1. Y2Ir6AlB3 (space group P-6m2): DFT-LDA (remark: doubtful: it includes the strain energy of another functional's geometry) ΔH_f -0.65 eV atom⁻¹
2. monoclinic TiAg2Cu3Al4 (space group No. 8): PET-OMat-S (machine-learned potential) ΔH_f -0.07 eV atom⁻¹
3. trigonal Mn2CoO6 (space group No. 162): rVV10 (remark: doubtful) ΔH_f -1.54 eV atom⁻¹
4. VCr (space group Imma): r²SCAN ΔH_f 0.05 eV atom⁻¹
5. Pt3Ni (space group Pmmm): GGA-PBEsol ΔH_f -0.02 eV atom⁻¹
6. tetragonal CoNi2Ga3 (space group No. 123): optPBE-vdW (remark: doubtful: it includes the strain energy of another functional's geometry) ΔH_f -0.28 eV atom⁻¹
7. tetragonal ordered LiBr0.5I0.5 (space group No. 122): GGA-PBEsol ΔH_f -1.51 eV atom⁻¹
8. tetragonal Y3Ge2 (space group No. 127): vdW-DF3-opt1 (remark: doubtful: it includes the strain energy of another functional's geometry) ΔH_f -0.86 eV atom⁻¹